Simulation summary

| Formula | Symmetry | Method | Shear modulus (Hill average) [GPa] | Young's modulus (Hill average) [GPa] | Poisson's ratio (Hill average) | Longitudinal speed of sound in a polycrystal [km/s] | Transverse speed of sound in a polycrystal [km/s] | Elastic Debye temperature [K] |
|---|---|---|---|---|---|---|---|---|
| LaRuNi | Imma | PET-OMat-S (machine-learned potential) | 33.19 | 90.85 | 0.369 | 4.141 | 1.889 | 242.9 |